compound  space group  theory  result
hexagonal Y2O2S  P-3m1  the Bethe-Salpeter equation (on r2SCAN's bands)  binding energy of the lowest singlet exciton by the Bethe-Salpeter equation 0.333 eV; height of the first bright exciton above the lowest singlet 0.000 meV; total oscillator strength of the first bright exciton 0.17 per nm³
rhombohedral TlSbF₆ (thallium hexafluoroantimonate)  R3̄m, rhombohedral  the Bethe-Salpeter equation (on r2SCAN's bands)  binding energy of the lowest singlet exciton by the Bethe-Salpeter equation 1.528 eV; height of the first bright exciton above the lowest singlet 0.000 meV; total oscillator strength of the first bright exciton 1.78 per nm³; height of the lowest singlet exciton above the lowest triplet 487.0 meV
α-MoO₃·H₂O  -  the Bethe-Salpeter equation (on r2SCAN's bands)  binding energy of the lowest singlet exciton by the Bethe-Salpeter equation 2.017 eV; height of the first bright exciton above the lowest singlet 981 meV; separation of the lowest singlet from the first that isn't dark 102 meV; height of the lowest singlet exciton above the lowest triplet 277.9 meV
SrO  P63/mmc  the Bethe-Salpeter equation (on r2SCAN's bands)  binding energy of the lowest singlet exciton by the Bethe-Salpeter equation 0.574 eV; height of the first bright exciton above the lowest singlet 0.000 meV; separation of the lowest singlet from the first that isn't dark 0.000 meV; total oscillator strength of the first bright exciton 2.15 per nm³; best-polarised oscillator strength of the first bright exciton 3.2 per nm³; height of the lowest singlet exciton above the lowest triplet 59.0 meV
orthorhombic ZnCrO₄ (zinc chromate)  Cmcm, orthorhombic  the Bethe-Salpeter equation (on r2SCAN's bands)  binding energy of the lowest singlet exciton by the Bethe-Salpeter equation 0.856 eV; height of the first bright exciton above the lowest singlet 219 meV; separation of the lowest singlet from the first that isn't dark 0.000 meV; total oscillator strength of the first bright exciton 0.50 per nm³; best-polarised oscillator strength of the first bright exciton 1.5 per nm³; height of the lowest singlet exciton above the lowest triplet 427.2 meV
double perovskite Cs2AgInF6  Fm-3m  the Bethe-Salpeter equation (on r2SCAN's bands)  binding energy of the lowest singlet exciton by the Bethe-Salpeter equation 1.452 eV; separation of the first bright exciton from the lowest singlet 1361 meV; height of the lowest singlet exciton above the lowest triplet 397.3 meV
Cd(OH)Cl  P63mc  the Bethe-Salpeter equation (on r2SCAN's bands)  binding energy of the lowest singlet exciton by the Bethe-Salpeter equation 0.377 eV; height of the lowest singlet exciton above the lowest triplet 32.7 meV
orthorhombic LiCeNH₂  Cmcm, orthorhombic  the Bethe-Salpeter equation (on r2SCAN's bands)  binding energy of the lowest singlet exciton by the Bethe-Salpeter equation 0.395 eV; height of the first bright exciton above the lowest singlet 5 meV; total oscillator strength of the first bright exciton 0.44 per nm³; best-polarised oscillator strength of the first bright exciton 1.3 per nm³; height of the lowest singlet exciton above the lowest triplet 73.7 meV